Calculations on Sn3Si4C3 (space group Cm) with AM05 yield an atomic volume of 16.3 Å3/atom. With GGA-PBEsol, we obtain for rhombohedral In₄AlAs₄Sb (space group R3m) a compression modulus of 55 GPa. With HSE, we obtain for rhombohedral BaAgF₆ (space group R3̄m) a N(E) within ~0.2 eV of EF of 0.618 states/eV per atom. With GGA-PBEsol, we obtain for orthorhombic Mg₂PtO₄ (space group Pbam) a Debye temperature (elastic) of 495.5 K. Calculations on tetragonal Y₂SbSe (space group P4/mmm) with HSE yield a computed band gap Eg of 0.00 eV. Calculations on cubic CuAgZnIn (space group F4̄3m) with r²SCAN yield an atomic volume of 16.2 Å3/atom. With CAM-B3LYP, we obtain for trigonal PbRuTeO₆ (space group P312) (external pressure of 5 GPa) an atomic volume of 13.7 Å3/atom. Calculations on orthorhombic Li₅AgCu₄ (space group Cmmm) (-0.75% [100] uniaxial strain) with r2SCAN+rVV10 yield a N(E) within ~0.2 eV of EF of 0.294 states/eV per atom.